## Ge3C (R-3m)
PET-OMat-S (machine-learned potential) results
lowest zone-center optical phonon frequency (negative if imaginary): 49.96 1/cm

## Pd2AgGa (I4/mmm)
r²SCAN results
lowest zone-center optical phonon frequency (negative if imaginary): 116.4 1/cm

## GeIn4STe6 (P-3m1), same cell size and shape as GeAs4STe6
rVV10 results
remark: without LO-TO splitting
top zone-centre optical mode: 182 1/cm

## Sr2Ca2Bi2S (I4/mmm), -3% strain applied along the [001] axis
GGA-PBEsol results
volume: 32.2 Å3/atom

## WRhCu4 (F-43m)
GGA-PBEsol results
volume: 12.1 Å3/atom

## PdPt2Sb2 (R-3m), -1% strain applied along the [1-100] axis
r²SCAN results
remark: without LO-TO splitting
top zone-centre optical mode: 178 1/cm

## ordered NbTe0.5Se1.5 (P3m1)
HSE06+D3(BJ) results
calculated E_g: 0.00 eV

## NbIr2 (Cmcm)
HSE results
calculated E_g: 0.00 eV

## SrCaHgF6 (Imm2)
LDA results
remark: doubtful
directional harmonic mean hole mass ⟨1/m_h*⟩⁻¹: 3.362 m₀

## In2Ga2SbAs3 (C2)
r²SCAN results
heat of formation: -0.35 eV atom⁻¹

## Fe9Ge (C2/m)
PET-OMat-S (machine-learned potential) results
lowest zone-center optical phonon frequency (negative if imaginary): 128.9 1/cm

## YZnNiPb2 (I-4m2)
r²SCAN results
volume: 22.2 Å3/atom